Simulation summary

r²SCAN predicts that VNi₂Al (space group P4/mmm, #123) (remark: without LO-TO splitting) has a highest optical phonon frequency at Γ of 340 cm⁻¹. HSE06 gives MoCo₂NiSi₅ (space group Cm, #8) (remark: doubtful) a calculated E_g of 0.34 eV. vdW-DF3-opt2 gives SrYAuS3 (space group C2/m) a volume per atom of 22.7 Å³ per atom. PBEsol+DMFT predicts that InSc₂Ni (space group P4/mmm, #123) has a maximum dynamically screened moment of a d shell in the paramagnetic state of 0.077 Bohr magnetons, a max. d-shell μ_inst of 1.010 Bohr magnetons and a m*/m_band of 1.108.